First-principles data

Within DD-RSH-CAM, a vanadium substitutional on Sc in ScAl₇N₈ (#8) (atomically ordered alloy) (remark: this method missed its lab check) is found to have a highest stable charge state of 2 e and a lowest stable charge state q of -1 e.
H₂F₃⁻-mediated Si–N bond breaking in the Si(NHSiH₃)₂(NH₂)-NH₂ cluster model of silicon nitride in water (1 M etchant, 3 more waters treated explicitly, associative channel) was studied in ωB97M-V/SMD//B3LYP-D4 (remark: this method missed its lab check; another path, with a much lower barrier, may be taken instead; a deeper minimum may come first, from which it would be higher; ωB97M-V's Si-N barriers are far below those from measured etch rates), where its ΔG‡ component at 25 °C from the electronic energy in vacuum equals 15.0 kJ/mol, its continuum solvation component of the Gibbs free energy barrier at 25 °C equals 29.4 kJ/mol, its ΔZPVE term in ΔG‡ (25 °C) equals -14.6 kJ/mol, its thermal contribution to the activation enthalpy (excluding zero-point energy) at 25 °C equals 5.1 kJ/mol and its −TΔ‡S (25 °C) equals -12.5 kJ/mol.
Within HSE06 ΔSCF on r2SCAN+rVV10 geometries, a C atom (bonded to 3 H and N; one of 4 alike) of intact adsorbed SiMe2(NMe2)2 on low-cristobalite SiO₂(101) with surface fluorine at an areal density of 4.9 nm⁻² (surface coverage 0.61 nm⁻²) (remark: not checked against measurements) is found to have a C 1s binding energy shift relative to C bonded to 3 H and one N in gas-phase SiMe2(NMe2)2 of 0.88 eV.
Within HSE06 ΔSCF on r2SCAN+rVV10 geometries, an F atom (in a molecule with no bond to the surface; bonded to Cl; F-Cl 1.63 Å) of intact adsorbed ClF3 on fluorinated monoclinic HfO2(-111), with 18.3 F per nm² (coverage 0.76 per nm²) (remark: not checked against measurements; the surface is metastable, as it has a lower form; partly dissociated, with a bond stretched by over 18%; a bond of the surface opens; less sure, as electrons probably drifted into a level that the hole pulls down) is found to have a F 1s core-level binding energy shift ΔE_B referenced to F in the 1.71 Å F–Cl bond of the free ClF₃ molecule of 1.92 eV.
An O atom (bonded to 3 In; 2.44 Å from the defect) at an O vacancy holding two H (charge +2; as one H on metal and a hydroxyl; the missing O was bonded to 3 In and 1 Ga; nearest metals Ga at 2.0 Å, In at 2.1 Å, In at 2.2 Å, In at 2.4 Å and In at 3.6 Å) in amorphous In-Ga oxide (In:Ga = 3:1) was studied in HSE06 on r2SCAN geometries (remark: such values missed their lab check; a learned potential made the glass), where its ¹⁷O QCC (C_Q) equals 4.19 MHz.
lithium and phosphorus co-doped zinc blende AlN, 16.7 at.% Li and 16.7 at.% P on the cation sublattice (fully relaxed Al₃₂Li₈P₈N₄₈ supercell, one special quasi-random structure) was studied in r2SCAN+rVV10 (remark: not checked against measurements), where its lattice constant a equals 4.328 Å.
Within PW6B95-D3(BJ)//ωB97X-D3(BJ), the gas-phase abstraction reaction of VOCl₃ with CH₃ to give VOCl₂ and CH₃Cl (remark: the same calculation in ωB97M-V missed its lab check on activation energies) is found to have an enthalpic barrier at 298 K from infinitely separated reactants along the doublet reaction path of 1.9 kJ/mol.
Within DFT (r2SCAN), the Ga–B complex (GaAl–BAl) in AlN (aluminium nitride) (charge 0, Cs symmetry, atom: the defect's B, with 4 N as neighbours) is found to have an Einstein wavenumber ν̃_E in the stiffest direction with the remaining atoms held fixed of 644 cm^-1, a single-atom vibrational frequency along the axis of intermediate stiffness with all other atoms frozen of 613 cm^-1 and a lowest principal Einstein frequency of the atom with the rest of the lattice held fixed of 600 cm^-1.
Within r2SCAN on HSE06 geometries, Ca on Si's site in 4H-SiC (P63mc) (4H polytype, charge 0, spin 1, on the quasi-cubic site of Si, about Cs symmetry, nucleus: Ca with 5 C at 2.23 to 2.89 Å, part of the defect, 2.24 Å from the atom with the most spin) is found to have an eQV_zz/h for ⁴³Ca of 2.96 MHz and a Voronoi atomic spin population ρ of 0.143 electrons.
Within ωB97M-V/SMD//B3LYP-D4 with no outer waters, the water-solvated [Pt(NO₃)(OH)(H₂O)₂] complex (square planar, singlet, ligand bound by 1 O; ligand, in any protonation state: nitrate) is found to have an energy of the highest occupied molecular orbital of -9.133 eV, an energy of the lowest unoccupied molecular orbital (which may be diffuse) of 0.461 eV, an implicit solvation energy of -119.1 kJ/mol and a dipole moment μ of 11.65 D.
the reaction Cu(dmap)2(g) + [AlI3]2(g) + 3 H2(g) → CuAl2(s) + Hdmap(g) + CH3N(CH3)CH2C(CH3)O(g) + 6 HI(g) (Hdmap: 1-dimethylamino-2-propanol, dmap: 1-dimethylamino-2-propoxide) was studied in RPBE//rev-vdW-DF2 (remark: this method missed its lab check, putting depositions too far uphill), where its ΔE_elec of reaction equals 4.44 eV, its Gibbs reaction energy at 200 °C, all gases at 1 bar each equals 1.66 eV, its Gibbs reaction energy at 300 °C, all gases at 1 bar each equals 1.14 eV and its Gibbs reaction energy at 400 °C, all gases at 1 bar each equals 0.62 eV.
Within RPBE, Mg_2/(2×1)-O/Mo(110) (θ_O = 0.5 ML, O at 3-fold hollow sites) (minimum-energy geometry found, adsorbate–surface reaction allowed) (remark: the same calculation in r2SCAN+rVV10 missed its lab check; it reacts with the surface, and a lower structure may well be missing) is found to have an energy released per atom when isolated adatoms aggregate into the cluster (positive if exothermic) of 0.16 eV, an energy per atom relative to the bulk metal of -0.23 eV and a cluster binding energy per atom with respect to atoms in vacuum (> 0 if bound) of 1.57 eV.
an isolated Hf adatom at the B-type step (triangular microfacet) on Ti(0001) was studied in transition-state theory on r2SCAN+rVV10 with PBEsol's prefactor (remark: this method missed its lab check on barriers; the adatom is metastable, as it's lower once it enters or rearranges the surface; the prefactor is assumed, and may be tenfold off), where its k_ex,down per path (T = 25 °C) equals 58000 s⁻¹, its k_ex,down per path (T = 100 °C) equals 1.8e+06 s⁻¹, its k_ex,down per path (T = 250 °C) equals 9.2e+07 s⁻¹ and its k_ex,down per path (T = 400 °C) equals 8.1e+08 s⁻¹.
Within rev-vdW-DF2, Sn 6-atom cluster on dimerized Si(100)-(2×1) carrying a single H on every dimer atom (most stable cluster geometry obtained, surface reaction not included) (remark: the same calculation in r2SCAN+rVV10 missed its lab check; includes a change of depth between the clusters; rests on an intact structure that is metastable against reacting with the surface) is found to have an energy required to break up into separate 4- and 2-atom clusters on the surface of 2.83 eV.
A S substitutional on O (SO) in zircon-type ZrSiO₄ was studied in G0W0@r2SCAN + r2SCAN relaxation energies (remark: the host's gap may be too narrow; not converged with the cell's size; not checked against measurements), where its (2+/0) transition level above the valence band equals 1.97 eV.
Within HSE06-D3(BJ)//r2SCAN+rVV10, the etch reaction HfF4(s) + 2 NH3(g) → HfF2(NH2)2(g) + 2 HF(g) of bulk solid HfF₄ (C2/c) (remark: only r2SCAN+rVV10 has a lab check's verdict) is found to have an overall reaction energy per atom removed of 4.64 eV.
Within G0W0@ωB97X-D3(BJ)//ωB97X-D3(BJ), gaseous NbO2 (name: niobium dioxide) (remark: not checked against measurements) is found to have a vertical ionization energy from occupied level 1 (counted from the HOMO, degenerate levels as one) of 7.9 eV, a vertical ionization energy from occupied level 2 (counted from the HOMO, degenerate levels as one) of 10.7 eV, a vertical ionization energy from occupied level 3 (counted from the HOMO, degenerate levels as one) of 11.7 eV, a vertical ionization energy from occupied level 4 (counted from the HOMO, degenerate levels as one) of 12.1 eV, a vertical ionization energy from occupied level 5 (counted from the HOMO, degenerate levels as one) of 12.5 eV and a vertical ionization energy from occupied level 6 (counted from the HOMO, degenerate levels as one) of 13.0 eV.
The reaction Ni(TMEDA)* + 2 F* → Ni vacancy + NiF2(TMEDA)(g) (TMEDA = tetramethylethylenediamine) at a top Ni atom (originally bonded to 5 F) on (110) surface of NiF₂ (surface unit cell of 1.20 nm²) was studied in RPBE//r2SCAN+rVV10 (remark: not checked against measurements; another spin state is close in energy), where its E_des of the etch product equals 2.06 eV.
A Mo substitutional on In (MoIn) in cubic indium sesquioxide (charge +2, spin 1/2, on the In site with 6 O at a mean 2.19 Å, about C2 symmetry, nucleus: In with 6 O at 2.16 to 2.31 Å, 3.82 Å from the atom with the most spin, mean of 2 alike) was studied in PBEsol on HSE06 geometries (remark: rough, as it's sensitive to the k-mesh; the isotropic part lacks core polarization), where its ¹¹⁵In isotropic hyperfine constant equals 6.95 MHz and its axial hyperfine parameter b for indium-115 (with A∥ = a + 2b) equals 0.59 MHz.
Within RPBE, F diffusion along the Σ17 (530)[001] symmetric tilt grain boundary in bcc W (remark: the same calculation in r2SCAN missed its lab check) is found to have a diffusion activation energy along [001], including any defect formation of 0.62 eV, a diffusion activation energy along [35̄0], including any defect formation of 1.68 eV, an activation energy difference relative to bulk diffusion, along the easiest direction of -0.52 eV and a difference between grain-boundary and bulk activation energies plus segregation energy (lowest-barrier direction) of -3.32 eV.
The F–C complex (FO–CO) in α-aluminium oxide (defect charge 0, electron spin 1/2, point symmetry ~C1) was studied in hybrid DFT (HSE06), where its spin population summed over all Al atoms equals 0.11 electrons, its spin population summed over all C atoms equals 0.73 electrons, its spin population summed over all F atoms equals 0.00 electrons and its spin population summed over all O atoms equals 0.16 electrons.
Within PBEsol + Landauer transport, P substituting for Si at the (101) twin boundary in MnP-type NiSi (0.99 solute atoms per nm²) (remark: the same calculation in r2SCAN missed its lab check on pure metals' clean boundaries; a lower structure may exist; may not be converged) is found to have a change in specific resistance relative to the clean grain boundary of -0.030 fΩ m², an area-specific resistance of 1.58 fΩ m², an average electron reflection coefficient of 50.0 % and an areal Landauer conductance of 0.3163 ×10¹⁵ S/m².
Within optB88-vdW//rev-vdW-DF2, the reaction HCOOH* → COOH* + H* on Ru(0001) precovered with 9.8 O per nm² (1.02 nm² cell) (remark: the same calculation in rev-vdW-DF2 missed its lab check on clean surfaces' barriers; the barrier may be too high, as the path starts above the reactants' lowest state; any barrier to entering the layer is left out) is found to have an apparent activation barrier, referenced to the gas-phase reactant of 0.18 eV.
Within RPBE at r2SCAN's lattice, the F–P complex (Fᵢ–P(N)) in GaN (gallium(III) nitride) (q = +1, point group Cs) is found to have a bond length r(F–P) in the defect centre of 1.699 Å.